Computed values

According to r2SCAN+rVV10, the reaction NH3(g) → NH2* + H* (dissociative adsorption; NH2 goes to the Ga atom and H to the N atom) at two top atoms that surface each other across a trough (bare Ga and bare N) on clean GaN(10-10) surface (1.32 nm² surface cell) (remark: this method missed its lab check on barriers) has a ΔE‡ (from the adsorbed state) of 0.20 eV, a transition-state energy relative to the separated reactants of -1.46 eV and an energy barrier of the reverse step of 0.23 eV.
According to r2SCAN+rVV10, the reaction BuNH2 → C4H10N* + H* (by C-H scission, on the surface's metal atoms; BuNH2 = butylamine) on bare TiN(100) (1.16 nm² cell) (remark: this method missed its lab check on barriers) has a barrier height measured from the adsorbed state of 1.76 eV and a transition-state energy relative to the separated reactants of 0.42 eV.
According to rev-vdW-DF2//r2SCAN+rVV10, the reaction O-H* + Mo(NtBu)2(NMe2)2 → O-Mo(NtBu)(NHtBu)(NMe2)2* (Mo(NtBu)2(NMe2)2 = bis(tert-butylimido)bis(dimethylamido)molybdenum) on amorphous SiO2 with 4.1 OH per nm² (1.45 nm² cell) (remark: r2SCAN+rVV10 missed its lab check on barriers; a lower path may exist; one patch of a glass that a learned potential made; the adsorbed and transition states count from slightly different forms of the surface; the reference surface relaxed to a lower form; the slab has a lower form) has a barrier height measured from the adsorbed state of 0.09 eV.
According to ωB97M-V//r2SCAN+rVV10, the reaction Ga(CH3)3(g) → Ga(CH3)2* + CH3* (dissociative adsorption) at two atoms of one trimer (bare As and bare As) on clean GaAs(111)B-2×2 (1.66 nm² cell) (remark: r2SCAN+rVV10 missed its lab check on barriers) has a ΔE‡ (from the adsorbed state) of 1.57 eV, a transition-state energy relative to the separated reactants of 1.02 eV and a ΔE‡_overall, largest rise from any state to a subsequent one of 1.57 eV.
At the rev-vdW-DF2//r2SCAN+rVV10 level, the reaction Br* + H* → HBr(g) (recombinative desorption) at neighbouring atoms of two dimers in one row (Si-Br and Ge-H) on otherwise clean Si(001)-2×1 (2.36 nm² cell) (remark: r2SCAN+rVV10 missed its lab check on barriers; a state with two lone dangling bonds may have a lower, spin-polarized form; no saddle was found) shows an Ea of 1.92 eV.
According to HSE06-D3(BJ)//r2SCAN+rVV10, the etch step (*N)(*O)2Si(NH2) + HF(g) + H2O(g) → (*N)(*O)2SiF + H2O(g) + NH3(g) (HF replacing NH2, with H2O as the proton's relay) on amorphous Si2N2O surface bearing 1.7 NH2 groups, 3.4 OH groups and 3.4 NH groups per square nanometer (Si site with initial bond lengths Si-O 1.63, 1.64 Å and Si-N 1.71, 1.72 Å, breaking the 1.71 Å bond, 1.18 nm² cell) (remark: r2SCAN+rVV10 missed its lab check on barriers; its edge-sharing tetrahedra may be unusually reactive; one patch of a glass that a learned potential made; one site of one small amorphous model; the surface is metastable, as it has a lower form) has a barrier height ΔE‡ above the adsorbed pre-reaction complex of 0.58 eV, a transition-state energy relative to the separated reactants of -0.80 eV, an activation energy of the reverse reaction starting from the adsorbed products of 1.24 eV and an effective barrier (largest energy rise from an earlier to a later state along the pathway, including desorption) of 1.22 eV.
According to rev-vdW-DF2//r2SCAN+rVV10, the etch step (*Si)2(*SiF)Si• + CH2F2(g) → (*Si)2(*SiF)SiF + CH2F(g) (the dangling bond taking F from CH2F2) on Si(100)-(2×1), with one F on each dimer atom (1.18 nm² cell) (remark: r2SCAN+rVV10 missed its lab check on barriers; semilocal DFT tends to lower or remove radicals' barriers) has a barrier height ΔE‡ above the adsorbed pre-reaction complex of 0.70 eV, a transition-state energy relative to the separated reactants of 0.31 eV, an activation energy of the reverse reaction starting from the adsorbed products of 1.02 eV and an effective barrier (largest energy rise from an earlier to a later state along the pathway, including desorption) of 0.70 eV.
According to HSE06-D3(BJ)//r2SCAN+rVV10 with a ωB97M-V cluster correction, the etch step (*N)Si(OH)3 + H2O(g) → *NH + Si(OH)4(g) (H2O breaking the last Si-N back bond; once the site has reacted with 2 H2O) on NH2/NH-terminated a-Si3N4 (4.3 NH2 nm⁻², 4.3 NH nm⁻²) (Si center with bond distances of 1.62, 1.64 and 1.64 Å to O and 1.75 Å to N before reaction, 1.75 Å bond cleaved, 1.16 nm² simulation cell) (remark: r2SCAN+rVV10 missed its lab check on barriers; its edge-sharing tetrahedra may be unusually reactive; one patch of a glass that a learned potential made; one site of one small amorphous model; the surface is metastable, as it has a lower form) has a barrier height ΔE‡ above the adsorbed pre-reaction complex of 1.73 eV, a transition-state energy relative to the separated reactants of 1.26 eV and an activation energy of the reverse reaction starting from the adsorbed products of 2.33 eV.
According to rev-vdW-DF2//r2SCAN+rVV10, the reaction Mo(C6H6)2 → C12H11Mo* + H* (by C-H scission) at a full inhibitor layer of butanethiol (bound by BuSH → C4H9* + S* + ½ H2; 2.7 per nm²), less one molecule per cell, on bare W(110) (1.48 nm² cell) (remark: not checked against measurements; a higher saddle may lie on the way; a spectator ligand has slipped on or left its metal; an unconfirmed saddle; the inhibitors move aside, over an unknown barrier) has a barrier height measured from the adsorbed state of 0.57 eV.
According to optB88-vdW//r2SCAN+rVV10, the reaction triazole* → triazole at a full inhibitor layer of 1,2,4-triazole (bound by triazole + OH* → C2H2N3* + H2O; 2.7 per nm²) on a-Al2O3 with a surface OH coverage of 7.2 per nm² (1.11 nm² supercell) (remark: r2SCAN+rVV10 missed its lab check on layers' densities and losses; one patch of a glass that a learned potential made; the saddle may be that of another motion; the slab has a lower form) has an Ea of 0.88 eV.
According to r2SCAN+rVV10, the reaction O-H* + Ru(EtCp)2 → O-Ru(EtCp)* + EtCpH (Ru(EtCp)2 = bis(ethylcyclopentadienyl)ruthenium) on W native oxide, modeled as a-WO3 with 4.1 OH/nm² (1.46 nm² supercell) (remark: this method missed its lab check on barriers; a lower path may exist; one patch of a glass that a learned potential made) has a barrier height measured from the adsorbed state of 1.04 eV and a transition-state energy relative to the separated reactants of -0.12 eV.
At the RPBE//r2SCAN+rVV10 level, the reaction HfCl4 → HfCl3* + Cl* on H-terminated Co(0001) with one H atom in every fcc hollow (0.84 nm² supercell) (remark: r2SCAN+rVV10 missed its lab check on barriers; a higher saddle may lie on the way) shows a barrier height measured from the adsorbed state of 1.78 eV and a transition-state energy relative to the separated reactants of 2.05 eV.
At the rev-vdW-DF2//r2SCAN+rVV10 level, the reaction RuCp2 → Ru(C5H5)* + C5H5* (dissociative adsorption) on adsorbate-free Ru(0001) (1.01 nm² surface cell) (remark: r2SCAN+rVV10 missed its lab check on barriers; a higher saddle may lie on the way; crowded by its periodic images; the saddle covers only a later part of the step; the saddle may be that of another motion) shows a forward barrier from the beginning of the reaction path of 0.09 eV, a transition-state energy relative to the separated reactants of -2.29 eV and an energy barrier of the reverse step of 0.69 eV.
According to rev-vdW-DF2//r2SCAN+rVV10, the reaction SiH2I2(g) → SiH2I* + I* (dissociative adsorption) at two bonded surface atoms (bare Ge and bare Ge) on otherwise H-covered Ge(110) (1.36 nm² cell) (remark: r2SCAN+rVV10 missed its lab check on barriers) has a ΔE‡ (from the adsorbed state) of 0.22 eV, a transition-state energy relative to the separated reactants of -0.26 eV, an energy barrier of the reverse step of 1.45 eV and a ΔE‡_overall, largest rise from any state to a subsequent one of 0.22 eV.
According to rev-vdW-DF2//r2SCAN+rVV10, the reaction O-H* + MoCl5 → O-MoCl4* + HCl at a full inhibitor layer of butylphosphonic acid (bound by BuPO3H2 + OH* → PC4H10O3* + H2O; 5.6 per nm²), less one molecule per cell, on Cu2O(100) with 5.6 bridging OH/nm² (model of native copper oxide) (1.43 nm² supercell) (remark: not checked against measurements; a higher saddle may lie on the way; a surface atom is drawn up, over an unknown barrier; an unconfirmed saddle; its electronic state is in doubt; the adsorbed precursor is ionized, so this holds only at about one per cell; the reference layer relaxed to a lower form) has a barrier height measured from the adsorbed state of 1.29 eV.
At the HSE06-D3(BJ)//r2SCAN+rVV10 with a ωB97M-V cluster correction level, the reaction PH3(g) → PH2* + H* (dissociative adsorption; PH2 goes to the Ge atom and H to the Sn atom) at the two atoms of one dimer (bare Ge and bare Sn) on otherwise H-covered Ge(001)-2×1 (2.56 nm² cell) (remark: r2SCAN+rVV10 missed its lab check on barriers) shows a ΔE‡ (from the adsorbed state) of 1.36 eV, a transition-state energy relative to the separated reactants of 0.34 eV and an energy barrier of the reverse step of 1.80 eV.
At the RPBE//r2SCAN+rVV10 level, the reaction PhNMe2 → C8H10N* + H* (by C-H scission; PhNMe2 = N,N-dimethylaniline) on bare Cu(111) (0.88 nm² cell) (remark: r2SCAN+rVV10 missed its lab check on barriers) shows a barrier height measured from the adsorbed state of 1.03 eV and a transition-state energy relative to the separated reactants of 1.83 eV.